Simulation summary

SiCl2CH2CHCH2(ads) → SiClCH2CHCH2(ads) + Cl(ads) on CoSi(100) with mixed Co/Si termination
functional: RPBE//rev-vdW-DF2
activation energy from the adsorbed reactant: 0.55 eV